| compound | case | method | softest optical mode frequency at q = 0 (negative if unstable) [cm-1] |
|---|---|---|---|
| zinc-blende cadmium monoxide | -1% biaxial strain in the (110) plane | LDA | 353.3 |